{"compound": "AlIn2N3Ti6", "space_group": "C2/m, monoclinic", "method": "DFT-PBEsol", "volume [Å³ per atom]": 13.7}
{"compound": "Sn2Pb3S3Se2", "space_group": "R-3m", "method": "HISS", "calculated band gap [eV]": 0.44}
{"compound": "AsKNa2", "space_group": "Fm-3m, cubic", "method": "PBEsol+D3(BJ)", "volume [Å³ per atom]": 22.8}
{"compound": "AuIn3", "space_group": "Pmm2, orthorhombic", "method": "DFT-PBEsol", "volume [Å³ per atom]": 22.5}
{"compound": "La2Na2S3Se", "space_group": "Cm, monoclinic", "method": "r²SCAN+D3(BJ)-ATM", "mean electronic relative permittivity": 4.896, "long-wavelength refractive index (mean over directions)": 2.213}
{"compound": "Br4I2K2LiSc", "space_group": "I4/m, tetragonal", "method": "DFT-PBEsol", "transverse speed of sound in a polycrystal [km/s]": 1.667, "elastic Debye temperature [K]": 176.2}
{"compound": "Mg6NZn2", "space_group": "Fm-3m, cubic", "method": "PET-OMat-S (machine-learned potential)", "energy of formation [eV per atom]": -0.25}
{"compound": "BeP4SiSnZn", "space_group": "I-4, tetragonal", "method": "GLLB-SC", "mean electron mass [electron masses]": 0.30}
{"compound": "Al4GaN5", "space_group": "Imm2, orthorhombic", "method": "DFT-PBEsol", "shear modulus (Hill average) [GPa]": 115.7, "Young's modulus (Hill average) [GPa]": 290.5, "Poisson's ratio (Hill average)": 0.256, "Vickers hardness (empirical estimate) [GPa]": 17.47, "longitudinal speed of sound in a polycrystal [km/s]": 9.555}
{"compound": "SnWS2Te2", "space_group": "P-6m2", "method": "rVV10", "energy of formation [eV per atom]": -0.11}
{"compound": "BaGa2Ni2", "space_group": "C2/m, monoclinic", "method": "DFT-r2SCAN", "volume [Å³ per atom]": 21.1}
{"compound": "gallium (Ga)", "space_group": "Cmcm, orthorhombic", "system": "at 12 GPa", "method": "DFT-PBEsol", "lowest optical phonon at the zone centre (negative if imaginary) [cm⁻¹]": 53.11}
{"compound": "CuLuSSe", "space_group": "P3m1, trigonal", "method": "DFT-HSE06", "remark": "doubtful: it includes the strain energy of another functional's geometry", "energy of formation [eV per atom]": -1.48}
{"compound": "Nb3Pd", "space_group": "Pm-3n, cubic", "method": "OFR2", "volume [Å³ per atom]": 17.0}
{"compound": "AlGa5Ni4V2", "space_group": "I4/mmm, tetragonal", "method": "DFT-PBEsol", "volume [Å³ per atom]": 12.4}
{"compound": "AsBiLu2O8", "space_group": "C2, monoclinic", "method": "DFT-r2SCAN", "calculated band gap [eV]": 1.92}
{"compound": "Cu2LaSn3", "space_group": "P6/mmm, hexagonal", "method": "SG4", "volume [Å³ per atom]": 22.0}
{"compound": "Au2SSe3SiSr", "space_group": "P1, triclinic", "method": "MACE-MPA-0 (machine-learned potential)", "remark": "without LO-TO splitting", "top optical phonon [cm⁻¹]": 446}
{"compound": "GeNiTi", "space_group": "Pnma, orthorhombic", "system": "+2% uniaxial strain along [010], other dimensions held", "method": "MACE-MPA-0 (machine-learned potential)", "energy relative to the unstrained cell [meV/atom]": 3.885, "uniaxial stress, positive in tension [GPa]": 4.339}
{"compound": "F2LaLu3N2Se2", "space_group": "Cm, monoclinic", "system": "+0.5% biaxial strain in the (010) plane", "method": "DD-r²SCANH+SOC", "calculated smallest direct gap [eV]": 3.214}
{"compound": "As3BeCdSbSn2", "space_group": "Cm, monoclinic", "system": "-3.6% biaxial strain in the (001) plane", "method": "DFT-PBEsol", "lowest optical phonon at the zone centre (negative if imaginary) [cm⁻¹]": 45.80}
{"compound": "CaCd5P4", "space_group": "P-3m1, trigonal", "method": "PET-OMat-S (machine-learned potential)", "lowest optical phonon at the zone centre (negative if imaginary) [cm⁻¹]": 32.99}
{"compound": "AlIrTiW", "space_group": "F-43m, cubic", "method": "DFT-PBEsol", "elastic Debye temperature [K]": 324.0}
{"compound": "Ag10InSn", "space_group": "C2/m", "method": "PET-OMAD-S (machine-learned potential)", "energy of formation [eV per atom]": -0.03}
{"compound": "CsF6GeLi", "space_group": "P312, trigonal", "method": "DFT-HSE06", "calculated band gap [eV]": 8.49}
{"compound": "Ba3SrZn2Bi2Sb2", "space_group": "Pm", "method": "PET-OMat-S (machine-learned potential)", "lowest optical phonon at the zone centre (negative if imaginary) [cm⁻¹]": 33.05}
{"compound": "Ir5InAl4", "space_group": "P4/mmm", "method": "DFT-PBEsol", "calculated band gap [eV]": 0.00}
{"compound": "WPt2", "space_group": "Immm", "system": "+3% biaxial strain in the (001) plane", "method": "EAM (force field)", "energy relative to the unstrained cell [meV/atom]": 19.83, "mean in-plane stress, positive in tension [GPa]": 6.369}
{"compound": "AuScZn2", "space_group": "I4/mmm, tetragonal", "system": "on the lattice of ScIrZn2", "method": "DFT-r2SCAN", "resistivity times mean free path, ρλ (in the basal plane) [10⁻¹⁶ Ω m²]": 15.21, "resistivity times mean free path, ρλ (along c) [10⁻¹⁶ Ω m²]": 11.73}
{"compound": "beryllium selenide (BeSe)", "space_group": "P6_3/mmc, hexagonal", "method": "MVS", "calculated smallest direct gap [eV]": 3.792, "experiment": "BeSe (zincblende, F-43m): smallest direct gap = 5.5 eV (direct gap at zone centre)"}
{"compound": "TaNb2Pt3", "space_group": "P4/mmm", "method": "PBEsol+SOC", "remark": "doubtful: it includes the strain energy of another functional's geometry", "energy of formation [eV per atom]": -0.63}
{"compound": "AgNb5", "space_group": "Cmmm, orthorhombic", "system": "-1.5% uniaxial strain along [100]", "method": "DFT-HSE06", "remark": "without LO-TO splitting", "top optical phonon [cm⁻¹]": 237}